{"formula": "hexagonal CoK6S4", "sg": "P63mc", "xc": "r2SCAN+rVV10", "mean atoms-in-molecules (AIM) basin volume for K [Å3]": 22.0, "mean atoms-in-molecules (AIM) basin volume for Co [Å3]": 13.4, "mean atoms-in-molecules (AIM) basin volume for S [Å3]": 38.3}
{"formula": "orthorhombic B2MoTi", "sg": "Pmc21", "xc": "r²SCAN", "Ti-3d N(E_F) per eV per Ti atom": 0.24, "Mo-4d N(E_F) per eV per Mo atom": 0.31, "B-2p N(E_F) per eV per B atom": 0.033}
{"formula": "tetragonal AsMnPt5", "sg": "P4/mmm", "xc": "r²SCAN", "Mn-3d N(E_F) per eV per Mn atom": 0.19, "Pt-5d N(E_F) per eV per Pt atom": 0.39, "As-4s N(E_F) per eV per As atom": 0.037, "As-4p N(E_F) per eV per As atom": 0.23}
{"formula": "tetragonal B4Fe4Nd", "sg": "P42/n", "xc": "r²SCAN", "neodymium 5d occupation number per atom": 2.2, "occupied Nd 5d band centre relative to E_F [eV]": -3.54, "iron 3d occupation number per atom": 6.7, "occupied Fe 3d band centre relative to E_F [eV]": -2.78, "boron 2p occupation number per atom": 2.6, "occupied B 2p band centre relative to E_F [eV]": -4.14}